DFT results

Q: What does vdW-DF3-opt1 give for a freestanding sheet of HfPt2S6 [R-3] (1-layer)?
A: The formation energy from the elements is -0.79 eV/atom.

Q: What does r2SCAN meta-GGA give for MoW2Pt12 [I4/m]?
A: The formation energy from the elements is -0.28 eV/atom.

Task: estimate the PET-MAD-S 1.6 (machine-learned potential) result for CaY2Ru [P4/mmm].
Answer: formation energy from the elements -0.21 eV/atom

Task: estimate the r2SCAN meta-GGA result for LaAuCuPt [Cmc21].
Answer: formation energy from the elements -0.72 eV/atom

Task: estimate the DFT (PBEsol) result for AgSnCl3 [R-3].
Answer: formation energy from the elements -0.78 eV/atom

Task: estimate the DFT (PBEsol) result for BaLaVO4 [Cmcm].
Answer: formation energy from the elements -2.90 eV/atom

Task: estimate the HSE06 hybrid DFT result for LiMg3W2Pd18 [I4mm].
Answer: formation energy from the elements -0.41 eV/atom

Q: What does r²SCAN+SOC give for Zr3TiTe8 [R-3m] (remark: doubtful: it includes the strain energy of another functional's geometry)?
A: The formation energy from the elements is -0.98 eV/atom.

Task: estimate the HSE06 hybrid DFT result for Co2PtNi3 [R-3m] (remark: doubtful: it includes the strain energy of another functional's geometry).
Answer: formation energy from the elements -0.20 eV/atom

Q: What does SevenNet-l3i5 (machine-learned potential) give for NbWMo2Si2Ge6 [Imm2]?
A: The formation energy from the elements is -0.17 eV/atom.

Task: estimate the TM result for ordered CdS0.2Se0.2Te0.6 [Cm] (remark: doubtful: it includes the strain energy of another functional's geometry).
Answer: formation energy from the elements -0.41 eV/atom

Q: What does r2SCAN meta-GGA give for Sc2RuNi [P4/mmm]?
A: The formation energy from the elements is -0.60 eV/atom.

Q: What does PET-MAD-S 1.6 (machine-learned potential) give for ordered Ba0.75Sr0.25InP [I4mm]?
A: The formation energy from the elements is -0.84 eV/atom.

Task: estimate the MS0 result for RbAuSeS2 [C2/c] (remark: doubtful: it includes the strain energy of another functional's geometry).
Answer: formation energy from the elements -0.52 eV/atom

Task: estimate the HSE06+D3(BJ) result for Be2H3BO5 [P1] (remark: doubtful: it includes the strain energy of another functional's geometry).
Answer: formation energy from the elements -2.08 eV/atom

Task: estimate the r2SCAN meta-GGA result for Al2MoO6 [P42/mnm].
Answer: formation energy from the elements -2.78 eV/atom

Q: What does PBEsol+D3 give for CsAuF6 [R-3m]?
A: The formation energy from the elements is -1.58 eV/atom.

Task: estimate the r²SCAN+rVV10 result for MnPd4Zn3 [Pmmm].
Answer: formation energy from the elements -0.58 eV/atom

Task: estimate the DFT-LDA result for BaPbZr2O6 [Imm2].
Answer: formation energy from the elements -3.36 eV/atom

Task: estimate the PET-OMat-S (machine-learned potential) result for V2Pt3Zn [P4/mmm].
Answer: formation energy from the elements -0.57 eV/atom

Task: estimate the DFT (PBEsol) result for MgZnIn [P-6m2].
Answer: formation energy from the elements -0.02 eV/atom

Task: estimate the SCAN+rVV10 result for ordered GaTe0.5Se0.5 [P2/m].
Answer: formation energy from the elements -0.45 eV/atom

Task: estimate the MACE-MPA-0 (machine-learned potential) result for Sr3Zr2PbO9 [P-3m1].
Answer: formation energy from the elements -2.82 eV/atom

Q: What does MACE-MPA-0 (machine-learned potential) give for RuRh [P-3m1]?
A: The formation energy from the elements is 0.00 eV/atom.